Calculated properties

At the rev-vdW-DF2 level, ordered InTe₀.₅S₀.₅ (Ima2, #46) (under biaxial strain of +1.2% in the (001) plane) shows an energy relative to the unstrained structure of 1.314 meV/atom and a direction-averaged in-plane stress σip (positive for tension) of 0.585 GPa.
According to PET-OMAD-S (machine-learned potential), PbZn₇O₈ (P3m1, #156) (under biaxial strain of +3% in the (0001) plane) has an energy relative to the unstrained structure of 12.47 meV/atom and a direction-averaged in-plane stress σip (positive for tension) of 5.120 GPa.
According to GFN1-xTB (tight binding), Ga₂AlAs₃ (I-4m2, #119) (under biaxial strain of -2.4% in the (001) plane) has an energy relative to the unstrained structure of 7.304 meV/atom and a direction-averaged in-plane stress σip (positive for tension) of -2.179 GPa.
According to MACE-MPA-0+D3(BJ) (machine-learned potential), Cd₄Zn₄Se₇Te (P3m1, #156) (shear strain of +2.25% between the [11-20] and [0001] directions) has an energy relative to the unstrained structure of 0.457 meV/atom and a shearing stress of 0.243 GPa.